DFT results

* GaPd$_6$Sr$_2$Si (#12): r2SCAN meta-GGA Pd–Si nearest-neighbor distance 2.36 Å, Pd–Ga nearest-neighbor distance 2.51 Å, Sr–Pd nearest-neighbor distance 3.13 Å
* PuNiBr$_6$ (#12): r2SCAN+U+rVV10 Ni–Br nearest-neighbor distance 2.54 Å, Pu–Br nearest-neighbor distance 2.72 Å
* MnNaFr$_2$H$_6$ (#164): r2SCAN meta-GGA Mn–H nearest-neighbor distance 1.68 Å, Na–H nearest-neighbor distance 2.28 Å, Fr–H nearest-neighbor distance 3.18 Å
* Nb$_2$MnCaN$_4$ (#63): r2SCAN meta-GGA Mn–N nearest-neighbor distance 1.90 Å, Nb–N nearest-neighbor distance 2.01 Å, Ca–N nearest-neighbor distance 2.36 Å
* PbS (P63/m): r2SCAN+rVV10 Pb–S nearest-neighbor distance 2.65 Å
* UGa$_2$KCl$_8$ (#10): r2SCAN+rVV10 U–Cl nearest-neighbor distance 2.50 Å, Ga–Cl nearest-neighbor distance 2.58 Å, K–Cl nearest-neighbor distance 3.06 Å
* MoSr$_2$BaN$_4$ (#31): r2SCAN meta-GGA Mo–N nearest-neighbor distance 1.85 Å, Sr–N nearest-neighbor distance 2.43 Å, Ba–N nearest-neighbor distance 2.54 Å
* MnPdAuZn (I-4m2): r2SCAN meta-GGA Mn–Au nearest-neighbor distance 2.75 Å, Mn–Pd nearest-neighbor distance 2.75 Å, Pd–Zn nearest-neighbor distance 2.75 Å
* Rh$_4$RuZr$_5$ (#123): r2SCAN meta-GGA Zr–Ru nearest-neighbor distance 2.82 Å, Zr–Rh nearest-neighbor distance 2.83 Å
* NiLaGe (#109): r2SCAN meta-GGA Ni–Ge nearest-neighbor distance 2.40 Å, La–Ni nearest-neighbor distance 3.12 Å
* Y$_2$WO$_{10}$Te$_2$ (#15): r2SCAN meta-GGA W–O nearest-neighbor distance 1.80 Å, Te–O nearest-neighbor distance 1.89 Å, Y–O nearest-neighbor distance 2.29 Å
* PdCu$_2$AgCl$_8$ (#10): r2SCAN+U+rVV10 Cu–Cl nearest-neighbor distance 2.28 Å, Pd–Cl nearest-neighbor distance 2.31 Å, Ag–Cl nearest-neighbor distance 2.44 Å
* α-oxalic acid (C$_2$H$_2$O$_4$): r2SCAN+rVV10 H–O nearest-neighbor distance 1.00 Å, C–O nearest-neighbor distance 1.22 Å
* Zn$_3$ErP$_3$ (#194): r2SCAN meta-GGA Zn–P nearest-neighbor distance 2.28 Å, Er–P nearest-neighbor distance 2.82 Å
* La4Al3Si (Pmm2): r2SCAN meta-GGA Al–Si nearest-neighbor distance 2.60 Å, nearest-neighbour spacing d(Al–Al) 2.64 Å, La–Si nearest-neighbor distance 3.26 Å, La–Al nearest-neighbor distance 3.27 Å
* MnZrS3 (P21/m): r2SCAN meta-GGA Mn–S nearest-neighbor distance 2.47 Å, Zr–S nearest-neighbor distance 2.62 Å
* CmBN$_2$ (#167): r2SCAN meta-GGA B–N nearest-neighbor distance 1.46 Å, shortest Cm–N bond length 2.48 Å
* V$_5$Ta (#194): r2SCAN meta-GGA nearest-neighbour spacing d(V–V) 2.43 Å, Ta–V nearest-neighbor distance 2.87 Å
* Al$_2$Ir$_2$Fe$_2$TaTi (#115): r2SCAN meta-GGA Fe–Al nearest-neighbor distance 2.61 Å, Ir–Al nearest-neighbor distance 2.61 Å, Ti–Fe nearest-neighbor distance 2.61 Å, Ti–Ir nearest-neighbor distance 2.61 Å, Ta–Fe nearest-neighbor distance 2.62 Å
* HfCr$_2$KO$_8$ (#12): r2SCAN+U Cr–O nearest-neighbor distance 1.59 Å, Hf–O nearest-neighbor distance 2.05 Å, K–O nearest-neighbor distance 2.82 Å
* RhRu$_5$V$_6$ (#12): r2SCAN meta-GGA nearest-neighbour spacing d(V–V) 2.47 Å, V–Ru nearest-neighbor distance 2.48 Å, V–Rh nearest-neighbor distance 2.62 Å
* TlSr2ScO5 (Ima2): r2SCAN meta-GGA Sc–O nearest-neighbor distance 2.05 Å, Tl–O nearest-neighbor distance 2.09 Å, Sr–O nearest-neighbor distance 2.51 Å
* LaY2Ag4Sn4 (Immm): r2SCAN meta-GGA Ag–Sn nearest-neighbor distance 2.76 Å, Y–Sn nearest-neighbor distance 3.26 Å, La–Sn nearest-neighbor distance 3.27 Å
* PbSr$_5$Te$_6$ (#12): r2SCAN+rVV10 Pb–Te nearest-neighbor distance 3.30 Å, Sr–Te nearest-neighbor distance 3.32 Å